{"formula": "Mn6 N2 Pt1 Ru1", "sg": "#123", "xc": "DFT-PBEsol", "remark": "doubtful", "mean atomic volume [Å^3/atom]": 11.0}
{"formula": "ordered Cd0.5Zn0.5SiO3", "sg": "#146", "xc": "SevenNet-l3i5 (machine-learned potential)", "modulus of rigidity (Hill average) [GPa]": 57.53, "Hill Young's modulus EH [GPa]": 148.4, "stiffness matrix element C11 [GPa]": 334.0, "stiffness matrix element C12 [GPa]": 135.5, "stiffness matrix element C13 [GPa]": 42.22, "stiffness matrix element C33 [GPa]": 121.5}